r2SCAN meta-GGA gives an O atom (bonded to 1 In, 1 Ga and 2 Zn; 3.17 Å from the defect) at interstitial H (charge -1; as a hydroxyl; nearest metals Ga at 2.4 Å, Zn at 2.5 Å, Ga at 2.5 Å, Zn at 2.7 Å and Zn at 2.8 Å) in a-InGaZnO4 cooled at a rate of 3 × 10¹² K/s (remark: not checked against measurements; a learned potential made the glass; it may ionize in a larger cell; metals trap two of the electrons, and in HSE06 such forms are almost never as stable as charge +1; includes a lasting rearrangement of the glass; without the cell's charged background, about 0.2 eV higher per unit of positive charge; with the core hole its sign may differ) an O 1s binding energy shift in the initial-state approximation, relative to the O mean in the pristine film of 0.22 eV and an initial-state oxygen 1s core-electron binding energy minus that of the same atom without the defect of -0.29 eV. rev-vdW-DF2 gives CNH2* → NH2* + C* on Al-terminated RuAl(100) (remark: not checked against measurements) a ΔrE for separately adsorbed species of -0.78 eV. HSE06 on r2SCAN geometries gives an O atom (neighbours In at 2.04 Å (which has 5 O), In at 2.08 Å (5 O), In at 2.22 Å (5 O); 2.71 Å from the defect) at interstitial H (charge -1; as H on metal; nearest metals In at 1.8 Å, In at 1.8 Å, In at 3.2 Å, In at 3.3 Å and In at 3.5 Å) in In-Ga-Zn oxide (amorphous, 10:1:1 metal atomic ratio) (remark: such values missed their lab check; a learned potential made the glass; usually not the lowest form at this charge; includes a lasting rearrangement of the glass; the sign means little, as η is near 1) a NQCC C_Q for ¹⁷O of 4.93 MHz and a quadrupolar asymmetry of 0.93. r2SCAN+rVV10 gives the etch step F2(g) → 2 F (near the surface, with no covalent bond to it), with none of the surface's bonds parted, where F isn't free, but shares its unpaired electron with O, 2.0 Å away (the first reaction of F2 near the Si-O back bond of (*O)SiF3; once the site has reacted with 2 HF) on α-cristobalite SiO2(101) with 4.9 × 10¹⁴ F atoms per cm² (1.63 nm² slab cell) (remark: its electronic state is in doubt) a r‡(F-F), bond cleaved in the reaction of 1.97 Å and a lower bound for the TS imaginary mode (magnitude) of 55 cm⁻¹. RPBE predicts that MeNH2 adsorbed on bare cubic TaN(100), distorted (molecularly adsorbed at 0.65 per nm²) (remark: the same calculation in r2SCAN+rVV10 missed its lab check; the thin slab distorts; the surface is metastable, as it has a lower form) has an adsorption energy, defined as E(adsorbate/surface) − E(surface) − E(free adsorbate) of -0.75 eV. harmonic transition-state theory on optB88-vdW//rev-vdW-DF2 predicts that splitting of MoO(C2H5)F3* into co-products MoOF3* and C2H5* on the (110) face of molybdenum (remark: the same calculation in rev-vdW-DF2 missed its lab check on barriers) has a log10 of the rate constant of the forward reaction in s⁻¹ at 200 °C of 8.3, a log10 of the rate constant of the forward reaction in s⁻¹ at 300 °C of 9.2, a log10 of the rate constant of the forward reaction in s⁻¹ at 400 °C of 9.8 and a log10 kb (s⁻¹ per site, unit coverages) at 300 °C of 3.9. HSE06 hybrid DFT gives the C interstitial (C_i) in beta-Si3N4 (charge +3, spin 1/2, about Cs symmetry, nucleus: Si with 4 N at 1.67 to 1.89 Å and 1 C at 2.18 Å, 2.18 Å from the atom with the most spin, mean of 2 alike) (remark: the isotropic part lacks core polarization) a ²⁹Si HFC Axx (principal value of smallest magnitude) of -9.82 MHz, a median-magnitude eigenvalue of A(²⁹Si) of -10.6 MHz and a largest-magnitude principal component of A(²⁹Si) of -12.0 MHz. ωB97M-V//ωB97X-D3(BJ) predicts that the gas-phase dissociation SnBr2I⁺ → SnBrI⁺ + Br (remark: not checked against measurements) has a D(0 K) of 2.44 eV. ωB97M-V/SMD//B3LYP-D4 gives Hf-N scission by HF2⁻ at an oxidized Hf nitride surface (aqueous, cluster model Hf(OH)3-NHHf(OH)3) (with 3 extra explicit water molecules and 1 M etchant, route where the new group first attaches to the metal) (remark: this method missed its lab check; the metal has fewer neighbors than in many solids, so may react far more easily than its film; the metal may hold too few waters; ωB97M-V's barriers on metals are below measured ones; forms with a further bridge, which can be much lower, were left out) a maximum Gibbs energy rise from the reactants or any on- or off-path minimum to a later transition state at 25 °C of 96.5 kJ mol⁻¹ and a log10 of the reaction rate per bond in 1/s from the Eyring equation at 25 °C with 1 M etchant of -4.1. LAK with a full core hole on r2SCAN geometries predicts that an O atom (of a hydroxyl; neighbours Zn at 1.98 Å (which has 4 O), Zn at 2.05 Å (4 O), Zn at 2.06 Å (4 O); H at 0.989 Å; 0.99 Å from the defect) at interstitial H (charge +1; as a hydroxyl; nearest metals Zn at 2.3 Å, Zn at 2.4 Å, Zn at 2.8 Å, In at 2.9 Å and Zn at 2.9 Å) in amorphous In-Ga-Zn oxide (In:Ga:Zn = 4:2:3) (1 eV broadening, energy scale calibrated to ZnO's measured peak) (remark: such values missed their lab check; a learned potential made the glass) has a leading-edge position of the O K-edge XAS at σ_abs = 0.25 Mb of 533.95 eV, a centre of gravity of the oxygen K-edge X-ray absorption spectrum over 528–548 eV of 539.61 eV, an E_peak (O K-edge XAS, peak 1 of 3) of 536.3 eV, an O K-edge XAS peak position (peak 2 of 3) of 538.8 eV and a photon energy at the 3rd of 3 O K-edge absorption maxima of 544.0 eV. r2SCAN with a full core hole predicts that an O atom (neighbours Ga at 1.86 Å (which has 5 O), Ga at 1.90 Å (5 O), Ga at 1.91 Å (4 O)) in amorphous Ga2O3 (defect-free, quenched sample 1, 1 eV broadening, energy scale calibrated to ZnO's measured peak) (remark: not checked against measurements; a learned potential made the glass) has an absolute height of the 1st of 3 peaks in the oxygen K-edge absorption spectrum of 1.46 Mb, a peak absorption cross section at the oxygen K edge (2nd peak out of 3) of 0.84 Mb and an oxygen K-edge X-ray absorption cross section at peak 3 of 3 of 0.76 Mb. ωB97M-V//ωB97X-D3(BJ) predicts that the gas-phase dissociative electron attachment e⁻ + AsH2(NHMe) → AsH(NHMe) + H⁻ (remark: not checked against measurements) has a 0 K thermochemical limit for the reaction of 2.11 eV. r2SCAN-D4//ωB97X-D3(BJ) predicts that gaseous RuF(CO) (name: carbonylfluororuthenium) (remark: not checked against measurements; not a one-electron transition, so may not be a spectrum's first strong band) has a VIE of 9.59 eV. PBE0-D3(BJ) gives the gas-phase reaction GaI3 + H2O → GaI2(OH) + HI a magnitude of the imaginary frequency at the transition state of 165 cm⁻¹, a length of the O-H bond being cleaved at the first-order saddle point of 1.768 Å, a length of the Ga-I bond being cleaved at the first-order saddle point of 3.069 Å, a dTS(I-H), forming bond of 1.667 Å and a dTS(Ga-O), forming bond of 1.817 Å. optB88-vdW//rev-vdW-DF2 gives the reaction Al(CH3)Cl2* → AlCl2* + CH3* on Al-terminated θ-CuAl2(001) (remark: this method puts whole depositions too far uphill) a ΔrE for separately adsorbed species of 0.17 eV. HSE06-D3(BJ)//r2SCAN+rVV10 with a ωB97M-V cluster correction gives the etch step (*Ge)(*GeH)2GeH + HBr(g) → (*Ge)(*GeH)2GeBr + H2(g) (HBr replacing H) on Ge(110):H (1 H per top Ge) (A_cell = 1.36 nm²) (remark: r2SCAN+rVV10 missed its lab check on barriers; includes a rearrangement after desorption) an effective activation energy Ea,eff (largest rise from any state to any subsequent state, desorption included) of 1.32 eV. ωB97M(2)//PBE0-D3(BJ) gives the gas-phase reaction AlMe3(SMe2) → AlMe3 + Me2S (remark: this method missed its lab check) a bond dissociation enthalpy (BDE) at 298 K of 70.0 kJ mol⁻¹. r2SCAN meta-GGA predicts that substitutional N at the O site in a-InGaZnO with In:Ga:Zn = 5:1:6 (for EF at the conduction band minimum and ½N2 and ½O2 reservoirs, at the oxygen site formerly bound to zinc at 2.02 and 2.03 Å and indium at 2.17 and 2.19 Å) (remark: a learned potential made the glass; not checked against measurements, and a related check on crystals missed; a single hole may be bound too weakly; one site in one model) has a formation energy in charge state 0 of 4.54 eV. rev-vdW-DF2 gives SiClOC(CH3)(CHC(CH3)(O))(a) → SiOC(CH3)(CHC(CH3)(O))(a) + Cl(a) on NiSi2 (111) with Si termination a transition-state Si–Cl bond length for the bond being broken of 2.75 Å, a modulus of the imaginary harmonic frequency of the transition structure on a rigid slab of 54 cm⁻¹, a q_ads(TS), net Bader charge of -1.67 e and a zero-point energy correction to the forward activation energy of -0.03 eV. rev-vdW-DF2 predicts that CN adsorbed on Ru(0001) has a d(C_ads–Ru_surf), shortest of 1.97 Å, a d(N_ads–Ru_surf), shortest of 2.30 Å and a C–N bond length in the adsorbate of 1.24 Å. r2SCAN+rVV10 gives SiH4 adsorbed on AlN(0001), with three F for every four top Al atoms (coverage 1.00 per nm², intact) (remark: not checked against measurements; the slab has an unscreened polarization field; a bond of the surface opens) an adsorption energy, defined as E(adsorbate/surface) − E(surface) − E(free adsorbate) of -0.84 eV. optB86b-vdW on r2SCAN geometries gives Cu diffusion via vacancies in AlNi in Pm-3m (Al-substitutional, in a pair with V_Al, rich limits at Δμi = 0 or zero vacancy formation energy, whichever is reached first, without other compounds) (remark: the same calculation in r2SCAN missed its lab check; diffusion in real samples may be far faster) a Q with thermal equilibrium vacancies (Ni-rich limit) of 2.97 eV and a Q with thermal equilibrium vacancies (Al-rich limit) of 4.03 eV. HSE06 hybrid DFT gives antisite Ga on the As sublattice (GaAs) in GaAs (charge -1, spin 1/2, about C3v symmetry, nucleus: Ga with 3 As at 2.45 to 2.46 Å and 1 Ga at 2.55 Å, 2.55 Å from the atom with the most spin) (remark: the isotropic part lacks core polarization) a principal value of A(⁶⁹Ga) closest to zero of 466 MHz, a ⁶⁹Ga principal hyperfine coupling constant (second largest in magnitude) of 466 MHz and a principal value of A(⁶⁹Ga) with the greatest magnitude of 677 MHz. DD-r2SCAN gives Cr on Zr's site in monoclinic ZrO2 in P21/c (net spin 3 μB at charge -1 and 4 μB at charge -2) (remark: such values missed their lab check) a vertical absorption energy for exciting an electron from the defect at charge -2 to the conduction band of 3.36 eV. r2SCAN+rVV10 on rev-vdW-DF2 geometries predicts that an ordered monolayer of the thiol C11H24OS (R-SH → RS* + H*, R = 11-hydroxyundecyl, H* on a surface anion) on unmodified HfO2(001) in the monoclinic phase (remark: this kind of calculation missed its lab check; at one density or more, includes a rearrangement of the surface) has a grafting density that minimizes the energy per molecule (candidates 2.53 and 3.79) of 3.79 molecules/nm². r2SCAN+rVV10//rev-vdW-DF2 gives the reaction CH* → C* + H* on Ni/Si-terminated NiSi(010) (axes b < a < c) (remark: not checked against measurements) a ΔrE for separately adsorbed species of 0.38 eV. r2SCAN meta-GGA predicts that a Zn atom (bonded to 5 O; 2.67 Å from the defect) at interstitial H (charge +1; as a hydroxyl; nearest metals Zn at 2.4 Å, Zn at 2.5 Å, Zn at 2.6 Å, Zn at 2.6 Å and Zn at 2.7 Å) in amorphous In-Zn-O with In:Zn = 1:5 (remark: such values missed their lab check; a learned potential made the glass; includes a lasting rearrangement of the glass) has a zinc-67 quadrupolar coupling C_Q of 13.4 MHz and a quadrupolar asymmetry of 0.49. optB88-vdW//rev-vdW-DF2 predicts that the elementary step SiHOH* + * → SiOH* + H* on tetragonal WSi2(112) with Si termination (remark: not checked against measurements) has a ΔrE for separately adsorbed species of -0.04 eV. DFT (PBEsol) predicts that Al vacancy diffusion along the Σ3(112)[1-10] symmetric tilt grain boundary in CsCl-type IrAl (remark: not checked against measurements) has a migration barrier Em, [1-10] direction of 2.03 eV, a migration barrier Em, [11-1] direction of 2.70 eV, a lowest-direction migration energy relative to bulk of -0.42 eV and a migration barrier in the easiest direction minus the bulk's, plus the segregation energy of -0.07 eV. r2SCAN on r2SCAN+rVV10 geometries gives a surface In atom (bonded to 5 O and F; 1.3 Å below the surface's top heavy atom; one of 3 alike) of fluorinated bixbyite-type In2O3(111) with 3.4 F atoms/nm² in bridge sites a Bader charge on In in the ground state of 1.97 e and a final-state partial charge on In from Bader analysis, including the charge of the core hole of 2.39 e. HSE06 + transition-state theory with a kT/h prefactor predicts that V_O defect in the interface region of a-Al2O3 on a-InGaZn4O7 (0.1 Å into the amorphous Al2O3 from interface 1, total charge +1, reaction: H in the O vacancy → the vacancy + H on a nearby anion) (remark: one path at one site in one model; not checked against measurements) has a lg(kf/s⁻¹), ZPE-corrected, at 125 °C of -5.8, a lg(kf/s⁻¹), ZPE-corrected, at 400 °C of 2.1, a log10 of the reverse-reaction rate per second with zero-point vibrational energy correction, 125 °C of 2.7 and a log10 of the reverse-reaction rate per second with zero-point vibrational energy correction, 400 °C of 7.1. LAK on r2SCAN geometries gives an O atom (bonded to 3 In; 3.22 Å from the defect) at interstitial H (charge +1; as a hydroxyl; nearest metals Zn at 2.3 Å, In at 2.6 Å, In at 2.7 Å, In at 2.8 Å and In at 2.8 Å) in amorphous In-Zn oxide (In:Zn = 2:1) (remark: such values missed their lab check; a learned potential made the glass) a NQCC C_Q for ¹⁷O of -3.91 MHz.